{"formula": "YBi(BO3)2", "sg": "R-3", "xc": "r2SCAN meta-GGA", "elastic shear modulus [GPa]": 53, "elastic modulus (E) [GPa]": 140}
{"formula": "Ti5Nb3", "sg": "Pmm2", "xc": "r2SCAN meta-GGA", "elastic shear modulus [GPa]": 29, "elastic modulus (E) [GPa]": 81}
{"formula": "LiTlCl2", "sg": "Cmcm", "xc": "r²SCAN+rVV10", "elastic shear modulus [GPa]": 8, "elastic modulus (E) [GPa]": 21}
{"formula": "L12 LuPt3", "sg": "Pm-3m", "xc": "r2SCAN meta-GGA", "elastic shear modulus [GPa]": 86, "elastic modulus (E) [GPa]": 226}
{"formula": "Zr2MoO6", "sg": "C2/m", "xc": "r2SCAN meta-GGA", "elastic shear modulus [GPa]": 107, "elastic modulus (E) [GPa]": 278}
{"formula": "Zr5CuSb3", "sg": "P63/mcm", "xc": "r2SCAN meta-GGA", "elastic shear modulus [GPa]": 73, "elastic modulus (E) [GPa]": 183}
{"formula": "face-centered cubic metallic rhodium", "xc": "r2SCAN meta-GGA", "elastic shear modulus [GPa]": 163, "elastic modulus (E) [GPa]": 411, "measured": "shear modulus = 147 GPa (fcc), Young's modulus = 386 GPa (fcc)"}
{"formula": "MgVO2", "sg": "R-3m", "xc": "r²SCAN+U", "elastic shear modulus [GPa]": 121, "elastic modulus (E) [GPa]": 295}
{"formula": "AgAlGeSe4", "sg": "I-4", "xc": "r2SCAN meta-GGA", "elastic shear modulus [GPa]": 19, "elastic modulus (E) [GPa]": 47}
{"formula": "CoNiGa2", "sg": "Fm-3m", "xc": "r2SCAN meta-GGA", "elastic shear modulus [GPa]": 77, "elastic modulus (E) [GPa]": 202}
{"formula": "K3TeCl", "sg": "Pnma", "xc": "r²SCAN+rVV10", "elastic shear modulus [GPa]": 6, "elastic modulus (E) [GPa]": 15}
{"formula": "CdIn4Sb4S", "sg": "R3m", "xc": "r²SCAN+rVV10", "elastic shear modulus [GPa]": 21, "elastic modulus (E) [GPa]": 55}
{"formula": "Zr6Pd7Al16", "sg": "Fm-3m", "xc": "r2SCAN meta-GGA", "elastic shear modulus [GPa]": 91, "elastic modulus (E) [GPa]": 225}
{"formula": "AlHf3N2", "sg": "P63/mmc", "xc": "r2SCAN meta-GGA", "elastic shear modulus [GPa]": 140, "elastic modulus (E) [GPa]": 338}
{"formula": "MgCdFe4O8", "sg": "R3m", "xc": "r²SCAN+U", "elastic shear modulus [GPa]": 60, "elastic modulus (E) [GPa]": 161}
{"formula": "Zn5Te4S", "sg": "P3m1", "xc": "r²SCAN+rVV10", "elastic shear modulus [GPa]": 25, "elastic modulus (E) [GPa]": 66}
{"formula": "β-Sr2CrO4", "xc": "r²SCAN+U", "elastic shear modulus [GPa]": 40, "elastic modulus (E) [GPa]": 101}
{"formula": "Li2CaSiO4 (lithium calcium silicate)", "sg": "I-42m", "xc": "r2SCAN meta-GGA", "elastic shear modulus [GPa]": 60, "elastic modulus (E) [GPa]": 151}
{"formula": "NiOsO4", "sg": "Cmmm", "xc": "r²SCAN+U", "elastic shear modulus [GPa]": 95, "elastic modulus (E) [GPa]": 243}
{"formula": "Cr3NbS8", "sg": "R-3m", "xc": "r2SCAN meta-GGA", "elastic shear modulus [GPa]": 25, "elastic modulus (E) [GPa]": 65}
{"formula": "Cs2VF5", "sg": "P4/mmm", "xc": "r²SCAN+U", "elastic shear modulus [GPa]": 15, "elastic modulus (E) [GPa]": 37}
{"formula": "Hg2WO4 (mercurous tungstate)", "sg": "C2/c", "xc": "r²SCAN+U", "elastic shear modulus [GPa]": 20, "elastic modulus (E) [GPa]": 53}
{"formula": "La2NiGa", "sg": "P21/m", "xc": "r2SCAN meta-GGA", "elastic shear modulus [GPa]": 17.4, "elastic modulus (E) [GPa]": 47}
{"formula": "Fe3CoGa", "sg": "Cm", "xc": "r2SCAN meta-GGA", "elastic shear modulus [GPa]": 79, "elastic modulus (E) [GPa]": 203}